r2SCAN+rVV10 predicts that a C atom (in a molecule with no bond to the surface; bonded to N and 2 C; C-N 1.38 Å, C-C 1.40 to 1.41 Å) of intact adsorbed benzotriazole on ruthenium (0001) bearing a complete H adlayer in the fcc positions (surface coverage 0.99 nm⁻²) has a vertical offset Δz from the highest non-H atom of the pre-adsorption surface of 3.7 Å.

r2SCAN ΔSCF on HSE06 geometries predicts that an O atom (bonded to 3 Al at 1.74 to 1.99 Å; 2.0 Å from the defect's centre; 4.1 Å into the amorphous Al2O3 from the interface) at an O vacancy (charge +2; 2.6 Å into the amorphous Al2O3 from the interface) in a stack of a-Al2O3/β-Ga2O3(-201) (remark: atoms' shifts narrowly missed their lab check; one small model of the interface; the glass has partly ordered; includes a wider rearrangement of the stack; includes this model's interface dipole) has a shift in O 1s binding energy relative to the average O 1s line in pristine β-Ga2O3 of 0.82 eV.